DFT results

According to r2SCAN, interstitial F in the Σ5 (310)[001] symmetric tilt GB of CaF2-structured NiSi₂ (one solute atom per 0.92 nm²) (remark: not checked against measurements; the fracture surfaces are metastable; the cut leaves faces that lie above the crystal's plain ones) has a ΔW_sep per solute atom (Rice-Wang), solute at the most stable site of either fracture surface, negative for embrittlement of -1.56 eV, a change in work of separation per area, solute in the most favourable surface site on either side of the fracture of -0.27 J/m2 and a FS segregation energy of the solute from an interstitial site in bulk NiSi₂, minimum-energy site on either fracture surface (negative = bound) of -3.96 eV.
At the PBEsol level, Ga solute at the CSL-matched Cu(111)‖Ru(0001) interface (one solute atom per 0.72 nm², matched at 13:12 surface cells, rotated by 16.1°, Ru strained by -2.7% and -2.7%) (remark: the same calculation in r2SCAN missed its lab check; an idealized interface, with no sites tried inside the Ru; the conductor would break within itself first) shows an effect of solute on work of separation, per solute atom, Rice-Wang (positive = cohesion-enhancing, negative = embrittling), Cu-side fracture surface carrying the solute of -0.17 eV.
At the r2SCAN level, H-doped Rh Σ5 (210)[001] symmetric tilt grain boundary (fcc) (one solute atom per 0.81 nm²) (remark: only its sign was checked against measurements; the host has moments that may be an artifact) shows a ΔW_sep per solute atom (Rice-Wang), solute at the most stable site of either fracture surface, negative for embrittlement of -0.43 eV and a change in work of separation per area, solute in the most favourable surface site on either side of the fracture of -0.09 J/m2.
According to RPBE, O at the Σ11 (113)[1-10] symmetric tilt grain boundary in bcc Mo (one solute atom per 0.99 nm²) (remark: only its sign in r2SCAN was checked against measurements) has a ΔW_sep per solute atom (Rice-Wang), solute at the most stable site of either fracture surface, negative for embrittlement of -1.93 eV.
According to RPBE, H segregant at the N-terminated Rh(111)/TiN(111) coincidence interface (one solute atom per 1.00 nm², matched at 16:13 surface cells, rotated by 13.9°, TiN strained by -0.4% and -0.4%) (remark: the same calculation in r2SCAN missed its lab check; an idealized interface, with no sites tried inside the TiN) has a ΔW_sep per solute atom (Rice-Wang), solute on the TiN fracture surface, negative for embrittlement of -1.41 eV.
At the RPBE level, the (101̄2) twin boundary in WC-type TaN with interstitial O (one solute atom per 0.69 nm²) (remark: not checked against measurements) shows a solute-induced change in the work of separation per solute atom in the Rice-Wang model, solute staying where cleavage leaves it (negative = embrittling) of -2.16 eV.
According to PBEsol, Pd at the Cu Σ11 (113) symmetric tilt GB with [11̄0] tilt axis (fcc) (one solute atom per 0.85 nm²) (remark: only its sign in r2SCAN was checked against measurements) has a solute-induced change in the work of separation per solute atom in the Rice-Wang model, solute staying where cleavage leaves it (negative = embrittling) of 0.13 eV.
According to r2SCAN, interstitial F at the Σ9 (221)[1-10] symmetric tilt grain boundary in CsCl-type NiAl (one solute atom per 0.74 nm²) (remark: not checked against measurements; the cut leaves faces that lie above the crystal's plain ones) has a ΔW_sep per solute atom (Rice-Wang), solute at the most stable site of either fracture surface, negative for embrittlement of -2.43 eV, a change in work of separation per area, solute in the most favourable surface site on either side of the fracture of -0.53 J/m2 and a FS segregation energy of the solute from an interstitial site in bulk NiAl, minimum-energy site on either fracture surface (negative = bound) of -4.70 eV.
At the RPBE level, H segregated to the coincidence interface between Cu(111) and Al-terminated wurtzite AlN(0001) (one solute atom per 0.72 nm², matched at 13:9 surface cells, rotated by 13.9°, AlN strained by -2.2% and -2.2%) (remark: the same calculation in r2SCAN missed its lab check; an idealized interface, with no sites tried inside the AlN; the conductor would break within itself first; includes a transfer of charge that parted faces wouldn't have) shows a ΔW_sep per solute atom (Rice-Wang), solute on the AlN fracture surface, negative for embrittlement of -1.24 eV.
According to RPBE, S_Rh at the Σ5 (310)[001] STGB of CsCl-type RhAl (one solute atom per 0.84 nm²) (remark: not checked against measurements) has a ΔW_sep per solute atom (Rice-Wang), solute at the most stable site of either fracture surface, negative for embrittlement of -2.60 eV.
At the PBEsol level, In at the coincidence interface of Cu(111) with Ta-terminated WC-type TaN(0001) (one solute atom per 0.66 nm², matched at 4:3 surface cells, rotated by 30°, TaN strained by -0.6% and -0.6%) (remark: the same calculation in r2SCAN missed its lab check; an idealized interface, with no sites tried inside the TaN; the conductor would break within itself first) shows a ΔW_sep per solute atom (Rice-Wang), solute on the TaN fracture surface, negative for embrittlement of -0.79 eV.
At the r2SCAN level, S replacing W at the coincidence heterointerface of the tetragonal polymorph of WSi₂, (110) face, and the Ta-terminated (0001) face of WC-prototype TaN (one solute atom per 0.71 nm², matched at 4:9 surface cells, rotated by 0.2°, TaN strained by 3.1% and 2.3%) (remark: this method missed its lab check; an idealized interface, with no sites tried inside the TaN; the host has moments that may be an artifact; the conductor would break within itself first) shows a ΔW_sep per solute atom (Rice-Wang), solute on the WSi₂ fracture surface, negative for embrittlement of -3.23 eV and a shift in the work of separation per unit interface area due to segregation, for cleavage leaving the solute on WSi₂ of -0.73 J/m2.